PBEsol+D3 gives Ga3AlP2As2 (space group Fmm2, #42) (+1% equibiaxial strain in (100)) a strain energy per atom of 2.224 meV per atom and an average in-plane stress (tensile positive) of 1.654 GPa.

DFT (r2SCAN) predicts that TcPt3O6 (space group Cmmm, #65) (-3% equibiaxial strain in (010)) has a distance from O to its farthest first-shell neighbor of 2.566 Å and an out-of-plane strain ε⊥ for the (010) orientation of 3.258 %.

SevenNet-l3i5 (machine-learned potential) gives In2CuO4 (space group I4/mmm, #139) a formation energy of -1.1 eV per atom.

DFT (PBEsol) predicts that CrPt5 (space group P4/mmm, #123) (+0.5% equibiaxial strain in (001)) has a lattice parameter along the a axis of 2.720 Å, a lattice parameter c of 11.71 Å, a crystal density of 19.70 g/cm3, an average nearest-neighbor distance ⟨dNN⟩ of 2.662 Å, a shortest Pt nearest-neighbour distance of 2.604 Å and a distance from Pt to its farthest first-shell neighbor of 2.833 Å.

SevenNet-0 (machine-learned potential) predicts that MnCo4Pt (space group P2/m, #10) has a G_Hill of 61.15 GPa, a VRH Young's modulus of 163.8 GPa, a Poisson's ratio (Hill) of 0.339, a longitudinal wave velocity of the polycrystalline aggregate of 4.683 km s⁻¹, a vt (polycrystal) of 2.312 km s⁻¹ and an elastic Debye temperature θD of 339.9 K.

DFT (PBEsol) gives YTaO4 (space group P-4m2, #115) (pressurized to 7.5 GPa) (remark: without LO-TO splitting) a maximum zone-center phonon frequency (no LO-TO splitting) of 695 cm^-1. Measurements on YTaO4 (M fergusonite (monoclinic)) at ambient pressure find a highest zone-centre phonon of 825 cm⁻¹ (Raman-active modes only, Raman spectroscopy).

GLLB-SC predicts that PbZn3SSe3 (space group Pmm2, #25) (uniaxially strained by +1.5% along [010]) has an electron band mass of 0.30 m_e.

hybrid DFT (HSE06) predicts that ZnTiGa2 (space group P4/mmm, #123) has a volume per atom of 15 Å^3/atom.